formula; space group; method; atomic volume [A^3/atom]
C2 Ti1 Zr1; P4/mmm; DFT-PBEsol; 11.4